DFT results

formula; case; theory; remark; result
AlN(0001), with three F for every four top Al atoms; "surface Al atom (bonded to 3 N and F; 1.8 Å below the adsorbate-free surface's top heavy atom; one of 2 alike) beside intact adsorbed H2S, coverage 1.00 per nm²"; PBEsol ΔSCF on r2SCAN+rVV10 geometries; "its lab check passed, but had no case like this; the slab has an unscreened polarization field; the slab's own field lowers the top's lines by roughly 0.55 eV against the substrate's; a bond of the surface opens"; Al 2p3/2 relative binding energy (substrate line set to zero) 0.85 eV
amorphous Al2O3 with 7.2 F atoms/nm²; "surface Al atom (bonded to 4 O and F, and to O of the adsorbate; 1.7 Å below the adsorbate-free surface's top heavy atom) beside intact adsorbed hexafluoroacetylacetone (enol), coverage 0.90 per nm²"; HSE06 ΔSCF on r2SCAN+rVV10 geometries; "its lab check passed, but had no case like this; one small patch, and a learned potential made the glass; the surface is metastable, as it has a lower form"; Al 2p3/2 relative binding energy (substrate line set to zero) 0.72 eV
NH/TiN(111) (1 ML, bulk-continuation N sites); Al atom (bonded to 3 C, and to N of the surface) of intact adsorbed AlMe3, coverage 1.08 per nm²; PBEsol ΔSCF on r2SCAN+rVV10 geometries; "not checked against measurements; an idealized termination; the hole is probably overscreened in this small cell"; core-level Al 2p3/2 binding-energy shift (relative to Al bonded to 3 C in gaseous AlMe3, after adding the adsorbate-free surface's work function) -4.23 eV
hydroxylated wurtzite ZnO(0001) surface with 5.6 OH per nm² in bridge sites; Al atom (bonded to 3 Cl, and to 2 O of the surface) of intact adsorbed AlCl3, coverage 0.92 per nm²; PBEsol ΔSCF on r2SCAN+rVV10 geometries; "not checked against measurements; the slab has an unscreened polarization field; partly dissociated, with a bond stretched by over 18%; at best metastable, as a reacted form is lower; a bond of the surface opens"; ΔBE(Al 2p3/2) vs. gas-phase AlCl3 (reference Al bonded to 3 Cl) -4.76 eV
amorphous HfO2 with a surface OH density of 6.7 nm⁻²; "Al atom (in C6H19AlN3; bonded to 3 N, and to O of the surface) of reacted Al(NMe2)3 (turned into C6H19AlN3 (with H from the slab, on Hf and O)), coverage 0.84 per nm²"; HSE06 ΔSCF on r2SCAN+rVV10 geometries; "not checked against measurements; one small patch, and a learned potential made the glass; other products may be lower"; core-level Al 2p3/2 binding-energy shift (relative to Al bonded to 3 N in gaseous Al(NMe2)3) 0.05 eV
hydroxylated (-111) surface of monoclinic ZrO2 with 4.5 bridging OH groups per nm²; Al atom (bonded to O and 2 C, and to O of the surface) of intact adsorbed AlMe2(OiPr), coverage 0.75 per nm²; PBEsol ΔSCF on r2SCAN+rVV10 geometries; "not checked against measurements; a bond of the surface opens"; shift in aluminum 2p3/2 binding energy from that of aluminum bonded to O and 2 C in dimethylaluminium isopropoxide vapour -1.65 eV
clean NiSi(010) surface (indexed in Pnma with b as the shortest axis); Al atom (bonded to C and 2 Cl, and to Si of the surface) of intact adsorbed AlMeCl2, coverage 0.89 per nm²; PBEsol ΔSCF on r2SCAN+rVV10 geometries; "not checked against measurements; the thin slab distorts; the surface is metastable, as it has a lower form; at best metastable, as a reacted form is lower"; core-level Al 2p3/2 binding-energy shift (relative to Al bonded to C and 2 Cl in gaseous AlMeCl2, after adding the adsorbate-free surface's work function) -3.20 eV
fluorine-terminated (101) surface of α-cristobalite SiO2 with 4.9 F atoms/nm²; Al atom (bonded to O and 2 C, and to O of the surface) of intact adsorbed AlMe2(OiPr), coverage 0.61 per nm²; PBEsol ΔSCF on r2SCAN+rVV10 geometries; not checked against measurements; shift in aluminum 2p3/2 binding energy from that of aluminum bonded to O and 2 C in dimethylaluminium isopropoxide vapour 0.47 eV